Formula; Symmetry; Case; Functional; Remark; Result
wurtzite AlN with Sc on 16.7% of the cation sites; -; (0001) film at 0% biaxial strain, one quasi-random Al40Sc8N48 cell, single domain; DFT (LDA); not checked against measurements; "piezoelectric stress coefficient e33 2.18 C m⁻²; piezoelectric stress coefficient e31 -0.75 C m⁻²; piezoelectric stress coefficient e15 -0.32 C m⁻²; piezoelectric modulus e31,f of a laterally clamped film -1.82 C m⁻²"
4H-carborundum; -; O(C) defect, 4H polytype, charge +1, spin 1/2, on the hexagonal site of C, about Cs symmetry, nucleus: Si with 4 C at 1.87 to 1.89 Å, 2.89 Å from the atom with the most spin, mean of 2 alike; PBEsol on HSE06 geometries; the isotropic part lacks core polarization; "isotropic HFCC of ²⁹Si -35.2 MHz; ²⁹Si anisotropic hyperfine parameter b (with A∥ = a + 2b) -1.66 MHz"
amorphous Si3N4 film surface with NH2 and NH site densities of 4.3 and 4.3 nm⁻², respectively; -; "reaction [C2H3O2]* + HfCp2Cl2 → Cl* + [C2H3O2]Hf(C5H5)2Cl (HfCp2Cl2 = dichlorobis(cyclopentadienyl)hafnium) at a full inhibitor layer of acetic acid (bound by AcOH + NH2* → C2H3O2* + NH3; 4.3 per nm²), 10 Pa gas pressure, 1.16 nm² cell"; transition-state theory on HSE06-D3(BJ)//r2SCAN+rVV10; "not checked against measurements; from a constrained structure, not a true saddle; its edge-sharing tetrahedra may be unusually reactive; one patch of a glass that a learned potential made; the slab has a lower form; with estimated vibrations"; "Arrhenius activation energy of the reaction from the adsorbed state at 250 °C 2.70 eV; log10 k_fwd (k_fwd in s⁻¹, adsorbed reactant) at 250 °C -14.6; log10 of the reaction probability at 250 °C -24.1"
gas-phase reaction Al(CH3)3 + Si(NH2)4 → Al(NHSi(NH2)3)(CH3)2 + CH4; -; "second reactant: a molecular model of an amino group; surface modeled: silicon nitride"; transition-state theory with Eckart tunneling on PW6B95-D3(BJ)//ωB97X-D3(BJ); not checked against measurements; "log10 of the high-pressure-limit rate constant (cm³ molecule⁻¹ s⁻¹) at 100 °C -16.3; log10 of the high-pressure-limit rate constant (cm³ molecule⁻¹ s⁻¹) at 200 °C -16.0; log10 of the high-pressure-limit rate constant (cm³ molecule⁻¹ s⁻¹) at 300 °C -15.7; log10 of the high-pressure-limit rate constant (cm³ molecule⁻¹ s⁻¹) at 400 °C -15.5"
a free-standing (010) film of 6 cation layers cut from polar orthorhombic (Pca21) ZrO2; -; polar axis c, with 4 H2O taken up on each face per 27 Å² cell; one-shot HSE06 on r2SCAN+rVV10 orbitals and geometries; not checked against measurements; "energy with respect to the bulk monoclinic (P21/c) phase and isolated H2O at 0 K -104.4 meV per cation; energy of the uncleaved crystal above the bulk monoclinic phase (space group P21/c) 62.4 meV per cation"
a Si vacancy near the interface of pseudomorphic Si0.5Ge0.5 on Si(001); -; 2.1 Å into the Si0.5Ge0.5 from interface 1, at a site bonded to 2 Ge + 2 Si; TASK; "one site in one model; a nearby site is lower; a lower state of another sort isn't counted; the same calculation in HSE06 missed its lab check"; defect effective U parameter centered on charge state -1 0.02 eV
(101) surface of α-cristobalite SiO2 with 4.9 Q³ silanols/nm²; -; "band of the antisymmetric Si-O stretch of O bonded to two Si (mixed with the rock of CH3 bonded to N; one mode per cell) at the reacting site after the step O-H* + SiMe2(NMe2)2 → O-SiMe(NMe2)2* + CH4, supercell cross-section 1.6 nm²"; rev-vdW-DF2; "not checked against measurements; the product may have lower forms"; IR intensity per cell with the field normal to the surface 92 km/mol
substitution of H2O in [FeCl(H2O)5]²⁺ by Cl⁻ to give [FeCl2(H2O)4]⁺ in water; -; -; LC-ωPBE-D3(BJ)/SMD//B3LYP-D4 with no outer waters; "the same calculation in ωB97M-V/SMD missed its lab check; the method's mean absolute error on like measurements is 8.8 log units"; log₁₀ K_bind (25 °C) 12.1
HfZrO4; Pc; Co on Hf's site, net spin 3 μB at charge -2 and 2 μB at charge -3; DD-r2SCAN; "a real capture probably passes through an excited state; such barriers missed their lab check, and real ones can be far lower"; classical barrier for electron capture at charge state -2 (configuration-coordinate diagram) 0.14 eV
cyclo[C(CH2CH3)CH2CH2CHCHCH] surface species on ruthenium (10-15); -; -; RPBE//rev-vdW-DF2; the same calculation in rev-vdW-DF2 missed its lab check; "adsorption energy ΔE_ads (exothermic negative) -1.40 eV; reaction energy of formation from gaseous CH4 and gaseous H2 7.30 eV"
substitutional Mg on one Si site 1.4 Å below the Si-terminated NiSi2(111) surface; -; -; RPBE on rescaled rev-vdW-DF2 geometries; the same calculation in rev-vdW-DF2 missed its lab check on pure metals; "substitutional energy of Mg at the Si site (μ_Mg and μ_Si from the pure solids) 0.36 eV; segregation energy E_seg with respect to the same type of site at a depth of 4.6 Å (negative if this site is favoured) 0.61 eV"
the reaction Ti(N(CH3)2)2(NH)Cl2* → Ti(N(CH3)2)2(NH)Cl* + Cl* on N/Ti-terminated TiN(100); -; -; harmonic transition-state theory on r2SCAN+rVV10//rev-vdW-DF2; the same calculation in rev-vdW-DF2 missed its lab check on barriers; "log10 kf(200 °C) in s⁻¹ 6.4; log10 kf(300 °C) in s⁻¹ 7.6; log10 kf(400 °C) in s⁻¹ 8.4; log10 of the reverse rate constant in s⁻¹ at 300 °C, per site at unit coverages 5.3"